tetragonal Ga₄SnSb₂Se (I-42m, no. 121), temperature: 600, bands: hse06, doping: 19
functional: Boltzmann transport at a constant relaxation time (r2SCAN's bands fitted to HSE06's, with spin-orbit coupling)
Seebeck coefficient at 600 K and an electron concentration of 10¹⁹ cm⁻³ in the constant relaxation time approximation: -215 μV K⁻¹
conductivity effective mass m*_c for 10¹⁹ cm⁻³ n-type doping at 600 K: 0.14 mₑ
complexity factor at 600 K under 10¹⁹ cm⁻³ electron doping: 2.5
(S²σ)_max for electron doping (CRTA, τ = 10 fs, T = 600 K): 13.1 μW/(cm K²)
(S²σ)_max for electron doping along the highest-PF axis (CRTA, τ = 10 fs, T = 600 K): 13.6 μW/(cm K²)
best-to-worst-axis S²σ ratio at 600 K, at the electron concentration that maximises the best-axis S²σ: 1.1

tetragonal PbZr₂O₂(105) surface (I4/mmm, no. 139)
functional: r2SCAN
surface energy per unit area: 1.02 J/m²

orthorhombic Ca₂SnO₄ (Pbam, no. 55)
functional: r2SCAN
maximum directional lattice thermal conductivity at 300 K from the Boltzmann transport equation with r2SCAN: 16.93 W m-1 K-1

BaCu2GeS4 (P3121), (10-14) surface
functional: r2SCAN
surface energy per unit area: 0.56 J/m²